DFT results

Task: estimate the r²SCAN+U result for Cl$_6$KNa$_2$Pu (R3).
Answer: shortest Pu–Cl bond length 2.74 Å, shortest Na–Cl bond length 2.75 Å and shortest K–Cl bond length 3.05 Å

Task: estimate the r²SCAN result for Be$_2$F$_8$PuRb (R32).
Answer: shortest Be–F bond length 1.47 Å, shortest Pu–F bond length 2.30 Å and shortest Rb–F bond length 2.95 Å

Task: estimate the r²SCAN+rVV10 result for I$_5$In$_3$Sn (P2$_1$/c).
Answer: shortest Sn–I bond length 3.04 Å, shortest In–I bond length 3.33 Å and first-neighbor distance r(In–In) 3.40 Å

Q: What does r²SCAN give for O$_5$TeTl$_4$ (P$\bar{1}$)?
A: The shortest Te–O bond length is 1.89 Å and the shortest Tl–O bond length is 2.36 Å.